With r2SCAN with a full core hole, we obtain for an O atom (neighbours Ga at 1.89 Å (which has 4 O), Zn at 1.89 Å (3 O), Zn at 2.01 Å (4 O), Zn at 2.06 Å (4 O)) in amorphous ternary oxide containing gallium and zinc in a mole ratio of 1 to 5 (undefected host, quenched structure no. 2, broadening width 1 eV, energies corrected to reproduce the experimental peak in ZnO) (remark: not checked against measurements; a learned potential made the glass) a σ$_{peak}$ (O K-edge absorption, 1st of 3 peaks) of 1.08 Mb, a peak absorption cross section at the oxygen K edge (2nd peak out of 3) of 1.04 Mb and an absolute height of the 3rd of 3 oxygen K-edge absorption peaks of 0.61 Mb. With r2SCAN with half a core hole, we obtain for an O atom (of a hydroxyl; neighbours Ga at 1.89 Å (which has 4 O), Ga at 1.89 Å (4 O); H at 1.048 Å; 1.05 Å from the defect) at interstitial H (charge +1; as a hydroxyl; nearest metals Ga at 2.2 Å, Ga at 2.3 Å, Ga at 2.6 Å, Ga at 2.8 Å and Ga at 3.4 Å) in amorphous ternary oxide containing gallium and zinc in a mole ratio of 2 to 1 (broadening = 1 eV, energy calibrated to expt. ZnO peak) (remark: not checked against measurements; a learned potential made the glass) a σ$_{peak}$ (O K-edge absorption, 1st of 2 peaks) of 1.03 Mb and a peak absorption cross section at the oxygen K edge (2nd peak out of 2) of 1.33 Mb. Calculations on an O atom (of a hydroxyl; neighbours Zn at 2.08 Å (which has 4 O), Zn at 2.11 Å (4 O), In at 2.13 Å (5 O); H at 0.988 Å; 0.99 Å from the defect) at interstitial H (charge +1; as a hydroxyl; nearest metals Zn at 2.4 Å, Zn at 2.6 Å, Ga at 2.6 Å, In at 2.8 Å and Ga at 2.8 Å) in amorphous In-Ga-Zn-O (In:Ga:Zn = 1:1:2) (broadening = 1 eV, energy calibrated to expt. ZnO peak) with LAK with a full core hole on r2SCAN geometries (remark: not checked against measurements; a learned potential made the glass) yield a height of the only peak in the O K-edge absorption cross-section of 1.48 Mb. With r2SCAN with a full core hole, we obtain for an O atom (neighbours Ga at 1.90 Å (which has 4 O), Zn at 1.91 Å (4 O), In at 2.13 Å (6 O), Ga at 2.25 Å (5 O)) in amorphous In-Ga-Zn-O (In:Ga:Zn = 5:1:3) (undefected host, quenched structure no. 6, broadening width 1 eV, energies corrected to reproduce the experimental peak in ZnO) (remark: not checked against measurements; a learned potential made the glass) a σ$_{peak}$ (O K-edge absorption, 1st of 2 peaks) of 0.96 Mb and a peak absorption cross section at the oxygen K edge (2nd peak out of 2) of 1.21 Mb. With LAK with a full core hole on r2SCAN geometries, we obtain for an O atom (neighbours In at 2.02 Å (which has 6 O), In at 2.07 Å (5 O), In at 2.14 Å (6 O)) in amorphous ternary oxide containing indium and gallium in a mole ratio of 2 to 1 (undefected host, quenched structure no. 2, broadening width 1 eV, energies corrected to reproduce the experimental peak in ZnO) (remark: not checked against measurements; a learned potential made the glass) a σ$_{peak}$ (O K-edge absorption, 1st of 3 peaks) of 1.21 Mb, a peak absorption cross section at the oxygen K edge (2nd peak out of 3) of 0.68 Mb and an absolute height of the 3rd of 3 oxygen K-edge absorption peaks of 0.60 Mb. Calculations on an O atom (of a hydroxyl; neighbours Zn at 2.03 Å (which has 5 O), Zn at 2.05 Å (4 O), In at 2.26 Å (6 O); H at 0.969 Å; 0.97 Å from the defect) at interstitial H (charge +1; as a hydroxyl; nearest metals Zn at 2.4 Å, Zn at 2.4 Å, Zn at 2.5 Å, Zn at 2.6 Å and In at 2.8 Å) in amorphous ternary oxide containing indium and zinc in a mole ratio of 1 to 2 (broadening = 1 eV, energy calibrated to expt. ZnO peak) with LAK with a full core hole on r2SCAN geometries (remark: not checked against measurements; a learned potential made the glass) yield a σ$_{peak}$ (O K-edge absorption, 1st of 3 peaks) of 0.94 Mb, a peak absorption cross section at the oxygen K edge (2nd peak out of 3) of 0.95 Mb and an absolute height of the 3rd of 3 oxygen K-edge absorption peaks of 1.19 Mb. With r2SCAN with a full core hole, we obtain for an O atom (neighbours Ga at 1.87 Å (which has 4 O), Ga at 1.92 Å (4 O), Ga at 2.12 Å (5 O); 3.95 Å from the defect) at an O vacancy (charge +2; the missing O was bonded to 1 In and 2 Ga; nearest metals Ga at 2.4 Å, In at 2.5 Å, Ga at 2.9 Å, Ga at 2.9 Å and Ga at 3.3 Å) in amorphous In-Ga-Zn-O (In:Ga:Zn = 1:4:1) (broadening = 1 eV, energy calibrated to expt. ZnO peak) (remark: not checked against measurements; a learned potential made the glass) a σ$_{peak}$ (O K-edge absorption, 1st of 3 peaks) of 1.00 Mb, a peak absorption cross section at the oxygen K edge (2nd peak out of 3) of 0.77 Mb and an absolute height of the 3rd of 3 oxygen K-edge absorption peaks of 0.75 Mb. With r2SCAN with half a core hole, we obtain for an O atom (neighbours Ga at 1.82 Å (which has 4 O), In at 2.13 Å (5 O), In at 2.15 Å (6 O)) in amorphous ternary oxide containing indium and gallium in a mole ratio of 1 to 2 (undefected host, quenched structure no. 2, broadening width 1 eV, energies corrected to reproduce the experimental peak in ZnO) (remark: not checked against measurements; a learned potential made the glass) a σ$_{peak}$ (O K-edge absorption, 1st of 2 peaks) of 1.22 Mb and a peak absorption cross section at the oxygen K edge (2nd peak out of 2) of 1.09 Mb.